Simulation summary

a-InGaZnO4 obtained at a quenching rate of 3 K ps⁻¹, O atom (neighbours Zn at 1.94 Å (which has 4 O), Zn at 1.97 Å (4 O), Zn at 2.04 Å (4 O), In at 2.08 Å (5 O); 2.96 Å from the defect) at an O vacancy holding one H (charge +1; as H on metal; the missing O was bonded to 3 In; nearest metals In at 2.1 Å, In at 2.1 Å, In at 2.2 Å, Zn at 2.9 Å and Ga at 3.4 Å)
functional: HSE06 on r²SCAN geometries
remark: such values missed their lab check; a learned potential made the glass; the sign means little, as η is near 1
¹⁷O C_Q: 2.53 MHz
asymmetry parameter of the nuclear quadrupole interaction: 0.99